When the reaction Si2H6* → 2 SiH3* on Co/Si-terminated CoSi(100) precovered with 0.6 iPr-dad per nm² (1.56 nm² cell, iPr-dad: 1,4-diisopropyl-1,4-diazabutadiene) is calculated with r2SCAN+rVV10//rev-vdW-DF2 (remark: the same calculation in rev-vdW-DF2 missed its lab check on clean surfaces' barriers; the slab's lower magnetic state isn't used), the energy of the transition state relative to the gas-phase reactant is -1.86 eV.
When Rh substituting for one Si atom at a depth of 4.1 Å in Si-terminated NbSi₂(101̄2) is calculated with RPBE on rescaled rev-vdW-DF2 geometries (remark: the same calculation in rev-vdW-DF2 missed its lab check on pure metals), the substitution energy (Rh taken from solid Rh, Si returned to solid Si) is 1.31 eV.
We ran transition-state theory on rev-vdW-DF2//r2SCAN+rVV10 on the reaction N-InMe(NH2)* + NH3 → N-In(NH2)2* + CH4 (co-reactant's ligand exchange; following N-H* + InMe3 → N-InMe2* + CH4 and then N-InMe2* + NH3 → N-InMe(NH2)* + CH4; the grafted In is bonded to one N and two NH2 of the surface) on β-Si3N4(0001) with 6.0 NH2 and 6.0 NH per nm² (1.50 nm² cell) (remark: r2SCAN+rVV10 missed its lab check on barriers) and found that its log10 of the rate constant of crossing the barrier in s⁻¹ (from the adsorbed state, 300 °C) is 0.0 and its log10 of the rate constant of crossing the barrier in s⁻¹ (from the adsorbed state, 400 °C) is 1.8.
We ran ωB97M-V//ωB97X-D3(BJ) on the gas-phase reaction Sc(N(CH₃)₂)3 + HCOOH → Sc(N(CH₃)₂)2(HCOO) + HN(CH₃)₂ (remark: this method missed its lab check on transition metals' reaction enthalpies) and found that its reaction enthalpy at 298 K is -163.0 kJ/mol, its Gibbs energy of reaction at 100 °C and 1 bar is -163.5 kJ/mol, its Gibbs energy of reaction at 200 °C and 1 bar is -163.8 kJ/mol, its Gibbs energy of reaction at 300 °C and 1 bar is -164.2 kJ/mol and its Gibbs energy of reaction at 400 °C and 1 bar is -164.6 kJ/mol.